Computed values

Hf<sub>3</sub>VN [Pm-3m] / SevenNet-0 (machine-learned potential) / formation enthalpy: -0.74 eV atom⁻¹
MoNb<sub>3</sub>C<sub>2</sub>N<sub>2</sub> [P4/mmm] / hybrid DFT (HSE06) / formation enthalpy: -0.63 eV atom⁻¹
Hg<sub>4</sub>CdSe<sub>2</sub>Te<sub>3</sub> [Imm2] / DFT-LDA / formation enthalpy: -0.21 eV atom⁻¹
Sr<sub>5</sub>CaGeO<sub>8</sub> [Immm] / DFT (PBEsol) / formation enthalpy: -2.62 eV atom⁻¹
La<sub>2</sub>Mn<sub>2</sub>O<sub>3</sub>Te<sub>2</sub> [Immm] / optB86b-vdW (remark: doubtful: it includes the strain energy of another functional's geometry) / formation enthalpy: -2.11 eV atom⁻¹
Ga2Al4P3As3 [P3m1] / DFT (PBEsol) / formation enthalpy: -0.44 eV atom⁻¹
Zn<sub>2</sub>ScGa<sub>3</sub>O<sub>8</sub> [R-3m] / SevenNet-0 (machine-learned potential) / formation enthalpy: -2.07 eV atom⁻¹
Pb3Zn2SeSTe3 [Cm] / hybrid DFT (HSE06) / formation enthalpy: -0.48 eV atom⁻¹
Li<sub>2</sub>SnSTe<sub>2</sub> [P3m1] / hybrid DFT (HSE06) / formation enthalpy: -0.58 eV atom⁻¹
Ca<sub>2</sub>HfZrSbP<sub>3</sub> [Pm] / hybrid DFT (HSE06) / formation enthalpy: -1.24 eV atom⁻¹
HfZrTiN<sub>3</sub> [P-3m1] / r²SCAN+D3(BJ) / formation enthalpy: -1.97 eV atom⁻¹
K2YInO4 [P2/m] / DFT (r2SCAN) / formation enthalpy: -2.39 eV atom⁻¹
NbZrCN [Pmm2] / hybrid DFT (HSE06) / formation enthalpy: -1.15 eV atom⁻¹
NbMo<sub>2</sub>CrO<sub>6</sub> [R3] / vdW-DF-cx (remark: doubtful: it includes the strain energy of another functional's geometry) / formation enthalpy: -1.99 eV atom⁻¹
La<sub>3</sub>Y<sub>3</sub>Zn<sub>3</sub>AlSn<sub>2</sub> [Imm2] / DFT (PBEsol) / formation enthalpy: -0.49 eV atom⁻¹
Ti<sub>2</sub>NbC [C2/m] / revTPSS (remark: doubtful: it includes the strain energy of another functional's geometry) / formation enthalpy: -0.49 eV atom⁻¹
Na<sub>2</sub>AgAuTe<sub>2</sub> [P-6m2] / hybrid DFT (HSE06) / formation enthalpy: -0.62 eV atom⁻¹
ordered CdCl<sub>1.5</sub>Br<sub>0.5</sub> [Pmm2] / HSE06+D3(BJ) / formation enthalpy: -1.23 eV atom⁻¹
SnFe<sub>3</sub>Ge<sub>2</sub> [P6/mmm] / r²SCAN+rVV10 / formation enthalpy: 0.03 eV atom⁻¹
CdTiN2 [R-3m] / DFT (r2SCAN) / formation enthalpy: -0.75 eV atom⁻¹
CdNbIr<sub>2</sub> [P4/mmm] / DFT (r2SCAN) / formation enthalpy: -0.31 eV atom⁻¹
Ti4Mo3Ir [Pmmm] / hybrid DFT (HSE06) (remark: doubtful: it includes the strain energy of another functional's geometry) / formation enthalpy: -0.32 eV atom⁻¹
ZnIn<sub>2</sub>O<sub>2</sub>Se<sub>2</sub> [C2] / hybrid DFT (HSE06) / formation enthalpy: -0.97 eV atom⁻¹
Ti2Mo2S5Te3 [P3m1] / r²SCAN+D3(BJ)-ATM / formation enthalpy: -0.92 eV atom⁻¹